rhombohedral ordered Ga$_{0.8}$Al$_{0.2}$Sb (No. 160) was studied in r2SCAN+rVV10, where its electron effective mass m$_n$* (density of states) equals 0.047 m0, its conduction-band effective DOS at 300 K equals 2.6e+17 cm^-3, its energy separation to the next conduction band equals 0.11 eV, its hole effective mass m$_h$* equals 0.30 m0, its m$_h$* (DOS) equals 0.92 m0 and its hole effective density of states (Nv) at 300 K equals 2.2e+19 cm^-3.